DFT results

| compound | symmetry | system | method | remark | result |
|---|---|---|---|---|---|
| orthorhombic SrCaPt2Ge6 | Amm2, no. 38 | on the lattice of BaSrPt2Ge6 | DFT-PBEsol | without LO-TO splitting | highest zone-center phonon frequency 236 cm⁻¹ |
| Rb2PdF5 | P4/mmm | +1.2% biaxial strain in the (100) plane | r2SCAN+SOC | - | volume 19.7 Å³ per atom |
| HgPb3Se3Te | R3m | at 6 GPa | mBJ | - | computed smallest direct gap 0.442 eV |
| tetragonal ZrIr2Ga | I4/mmm, no. 139 | on the lattice of TiIr2Ga | HSE12s | - | computed band gap 0.00 eV |
| cubic Rb4AuCl3 | Pm-3m, no. 221 | on the lattice of K4AuCl3 | DFT (LDA) | - | computed band gap 3.34 eV |
| hexagonal Zr6PtBiSb | P-6, no. 174 | - | OFR2 | - | volume 22.0 Å³ per atom |
| MoPt3 | I4/mmm | - | DFT-r2SCAN | - | lattice constant a 3.880 Å; lattice constant c 8.057 Å; density 18.65 g/cm³; mean distance to the nearest neighbour 2.744 Å |
| FeCoAl2 | Fm-3m | at 10 GPa | DFT-r2SCAN | without LO-TO splitting | highest zone-center phonon frequency 406 cm⁻¹ |